{"formula": "GaAuZr₂", "sg": "Cmmm, #65", "xc": "DFT (PBEsol)", "DOS near E_F (about ±0.2 eV) [states/eV per atom]": 0.814, "mean Fermi velocity ⟨v_F⟩ [10⁵ m/s]": 4.339, "G_VRH [GPa]": 45.59, "Hill-averaged Young's modulus [GPa]": 122.7, "Drude ħω_p (rms average over x, y and z) [eV]": 5.107, "orientation-averaged ρλ product [10⁻¹⁶ Ω m²]": 10.21}
{"formula": "Pt3Pd", "sg": "I4/mmm", "xc": "DFT-LDA", "DOS near E_F (about ±0.2 eV) [states/eV per atom]": 1.848, "mean Fermi velocity ⟨v_F⟩ [10⁵ m/s]": 3.127}